Computed values

Q: What does DFT-r2SCAN give for cubic LaMgNi4(110) surface [F-43m, No. 216]?
A: The specific surface energy is 1.45 J m⁻².

Task: estimate the DFT-r2SCAN result for rhombohedral K2LiAlH6 [R-3m, No. 166].
Answer: calculated VBM–CBM gap 3.26 eV